{"formula": "cubic spinel zinc gallium oxide", "xc": "HSE06 hybrid DFT", "computed bandgap [eV]": 4.38}